DFT results

Within DFT (r2SCAN), Mg$_{2}$OsSi [P6$_{3}$/mmc] is found to have a heat of formation of -0.27 eV per atom.
Ba$_{2}$BiTaO$_{6}$ [C2/m] was studied in hybrid DFT (HSE06), where its heat of formation equals -2.58 eV per atom.